DFT results

Task: estimate the r2SCAN+rVV10 result for Bi$_3$La$_4$Te (I4/mmm, #139) (remark: metallic, and in good metals electrons carry most of the heat).
Answer: charge-carrier thermal conductivity LσT at 300 K calculated with r²SCAN 24 W/(m·K), Pugh ratio (K/G) 1.78, longitudinal sound velocity 3.57 km s⁻¹, transverse elastic wave velocity v$_t$ 2.02 km s⁻¹, mean sound speed 2.25 km s⁻¹, θ$_D$ 203 K and amorphous limit of the lattice thermal conductivity 0.39 W/(m·K)

Task: estimate the r2SCAN+rVV10 result for Zr$_2$ScTe$_4$ (C2/m, #12) (remark: metallic, and in good metals electrons carry most of the heat).
Answer: Wiedemann–Franz estimate of the electron thermal conductivity in PBEsol at 300 K 5.9 W/(m·K), Pugh ratio (K/G) 1.70, longitudinal sound velocity 4.11 km s⁻¹, transverse elastic wave velocity v$_t$ 2.36 km s⁻¹, mean sound speed 2.62 km s⁻¹, θ$_D$ 258 K and amorphous limit of the lattice thermal conductivity 0.54 W/(m·K)

Task: estimate the DFT (r2SCAN) result for AlRh$_3$ (I4/mmm, #139) (remark: metallic, and in good metals electrons carry most of the heat).
Answer: electronic thermal conductivity κ$_e$ at 300 K estimated using the Wiedemann-Franz law 20 W/(m·K), Pugh ratio (K/G) 2.28, longitudinal sound velocity 6.12 km s⁻¹, transverse elastic wave velocity v$_t$ 3.22 km s⁻¹, mean sound speed 3.60 km s⁻¹, θ$_D$ 448 K and amorphous limit of the lattice thermal conductivity 1.2 W/(m·K)

Task: estimate the DFT (r2SCAN) result for C15 Al$_2$Ho (remark: metallic, and in good metals electrons carry most of the heat).
Answer: electronic thermal conductivity κ$_e$ at 300 K estimated using the Wiedemann-Franz law 22 W/(m·K), Pugh ratio (K/G) 1.28, longitudinal sound velocity 5.43 km s⁻¹, transverse elastic wave velocity v$_t$ 3.35 km s⁻¹, mean sound speed 3.70 km s⁻¹, θ$_D$ 407 K and amorphous limit of the lattice thermal conductivity 0.92 W/(m·K)

Q: What does DFT (r2SCAN) give for ordered Hf$_2$Se$_{0.5}$S$_{0.5}$ (P$\bar{6}$m2, #187) (remark: metallic, and in good metals electrons carry most of the heat)?
A: The electronic thermal conductivity κ$_e$ at 300 K estimated using the Wiedemann-Franz law is 11 W/(m·K), the Pugh ratio (K/G) is 1.68, the longitudinal sound velocity is 4.56 km s⁻¹, the transverse elastic wave velocity v$_t$ is 2.63 km s⁻¹, the mean sound speed is 2.92 km s⁻¹, the θ$_D$ is 319 K and the amorphous limit of the lattice thermal conductivity is 0.74 W/(m·K).

Q: What does r2SCAN+rVV10 give for La$_4$CaTe$_5$ (I4/mmm, #139) (remark: metallic, and in good metals electrons carry most of the heat)?
A: The charge-carrier thermal conductivity LσT at 300 K calculated with r²SCAN is 18 W/(m·K), the Pugh ratio (K/G) is 2.22, the longitudinal sound velocity is 3.84 km s⁻¹, the transverse elastic wave velocity v$_t$ is 2.04 km s⁻¹, the mean sound speed is 2.28 km s⁻¹, the θ$_D$ is 211 K and the amorphous limit of the lattice thermal conductivity is 0.42 W/(m·K).

Q: What does DFT (r2SCAN) give for PtRh$_2$Nb (P4/mmm, #123) (remark: metallic, and in good metals electrons carry most of the heat)?
A: The electronic thermal conductivity κ$_e$ at 300 K estimated using the Wiedemann-Franz law is 41 W/(m·K), the Pugh ratio (K/G) is 1.94, the longitudinal sound velocity is 5.80 km s⁻¹, the transverse elastic wave velocity v$_t$ is 3.21 km s⁻¹, the mean sound speed is 3.57 km s⁻¹, the θ$_D$ is 433 K and the amorphous limit of the lattice thermal conductivity is 1.1 W/(m·K).

Task: estimate the DFT (r2SCAN) result for L12 InMg$_3$ (Pm$\bar{3}$m, #221) (remark: metallic, and in good metals electrons carry most of the heat).
Answer: electronic thermal conductivity κ$_e$ at 300 K estimated using the Wiedemann-Franz law 120 W/(m·K), Pugh ratio (K/G) 1.88, longitudinal sound velocity 4.66 km s⁻¹, transverse elastic wave velocity v$_t$ 2.60 km s⁻¹, mean sound speed 2.90 km s⁻¹, θ$_D$ 307 K and amorphous limit of the lattice thermal conductivity 0.69 W/(m·K)

Q: What does DFT (r2SCAN) give for Zr$_5$HfC$_6$ (C2/m, #12) (remark: metallic, and in good metals electrons carry most of the heat)?
A: The electronic thermal conductivity κ$_e$ at 300 K estimated using the Wiedemann-Franz law is 42 W/(m·K), the Pugh ratio (K/G) is 1.33, the longitudinal sound velocity is 7.86 km s⁻¹, the transverse elastic wave velocity v$_t$ is 4.81 km s⁻¹, the mean sound speed is 5.32 km s⁻¹, the θ$_D$ is 673 K and the amorphous limit of the lattice thermal conductivity is 1.8 W/(m·K).

Task: estimate the DFT (r2SCAN) result for CaCuAgSi2 (I-4m2) (remark: metallic, and in good metals electrons carry most of the heat).
Answer: electronic thermal conductivity κ$_e$ at 300 K estimated using the Wiedemann-Franz law 84 W/(m·K), Pugh ratio (K/G) 1.80, longitudinal sound velocity 5.63 km s⁻¹, transverse elastic wave velocity v$_t$ 3.18 km s⁻¹, mean sound speed 3.54 km s⁻¹, θ$_D$ 405 K and amorphous limit of the lattice thermal conductivity 0.99 W/(m·K)

Task: estimate the DFT (r2SCAN) result for ZnAu$_2$Pd$_2$ (I4/mmm, #139) (remark: metallic, and in good metals electrons carry most of the heat).
Answer: electronic thermal conductivity κ$_e$ at 300 K estimated using the Wiedemann-Franz law 230 W/(m·K), Pugh ratio (K/G) 3.88, longitudinal sound velocity 3.88 km s⁻¹, transverse elastic wave velocity v$_t$ 1.70 km s⁻¹, mean sound speed 1.92 km s⁻¹, θ$_D$ 229 K and amorphous limit of the lattice thermal conductivity 0.65 W/(m·K)

Task: estimate the DFT (r2SCAN) result for Cu$_4$Hf$_3$Ge$_2$ (P$\bar{6}$2m, #189) (remark: metallic, and in good metals electrons carry most of the heat).
Answer: electronic thermal conductivity κ$_e$ at 300 K estimated using the Wiedemann-Franz law 12 W/(m·K), Pugh ratio (K/G) 1.89, longitudinal sound velocity 4.85 km s⁻¹, transverse elastic wave velocity v$_t$ 2.70 km s⁻¹, mean sound speed 3.01 km s⁻¹, θ$_D$ 360 K and amorphous limit of the lattice thermal conductivity 0.92 W/(m·K)

Q: What does DFT (r2SCAN) give for AuAgMg$_2$ (P4/mmm, #123) (remark: metallic, and in good metals electrons carry most of the heat)?
A: The electronic thermal conductivity κ$_e$ at 300 K estimated using the Wiedemann-Franz law is 150 W/(m·K), the Pugh ratio (K/G) is 2.50, the longitudinal sound velocity is 3.86 km s⁻¹, the transverse elastic wave velocity v$_t$ is 1.97 km s⁻¹, the mean sound speed is 2.21 km s⁻¹, the θ$_D$ is 252 K and the amorphous limit of the lattice thermal conductivity is 0.64 W/(m·K).

Task: estimate the DFT (r2SCAN) result for ordered TiGe$_{1.5}$Si$_{0.5}$ (Pmma, #51) (remark: metallic, and in good metals electrons carry most of the heat).
Answer: electronic thermal conductivity κ$_e$ at 300 K estimated using the Wiedemann-Franz law 31 W/(m·K), Pugh ratio (K/G) 1.38, longitudinal sound velocity 6.25 km s⁻¹, transverse elastic wave velocity v$_t$ 3.80 km s⁻¹, mean sound speed 4.20 km s⁻¹, θ$_D$ 500 K and amorphous limit of the lattice thermal conductivity 1.2 W/(m·K)

Q: What does DFT (r2SCAN) give for Ga$_2$InAu$_2$ (P6$_3$/mmc, #194) (remark: metallic, and in good metals electrons carry most of the heat)?
A: The electronic thermal conductivity κ$_e$ at 300 K estimated using the Wiedemann-Franz law is 61 W/(m·K), the Pugh ratio (K/G) is 3.92, the longitudinal sound velocity is 3.37 km s⁻¹, the transverse elastic wave velocity v$_t$ is 1.47 km s⁻¹, the mean sound speed is 1.66 km s⁻¹, the θ$_D$ is 182 K and the amorphous limit of the lattice thermal conductivity is 0.47 W/(m·K).

Q: What does DFT (r2SCAN) give for ScZrRu2 (Fm-3m) (remark: metallic, and in good metals electrons carry most of the heat)?
A: The electronic thermal conductivity κ$_e$ at 300 K estimated using the Wiedemann-Franz law is 170 W/(m·K), the Pugh ratio (K/G) is 2.14, the longitudinal sound velocity is 5.86 km s⁻¹, the transverse elastic wave velocity v$_t$ is 3.14 km s⁻¹, the mean sound speed is 3.51 km s⁻¹, the θ$_D$ is 408 K and the amorphous limit of the lattice thermal conductivity is 1.0 W/(m·K).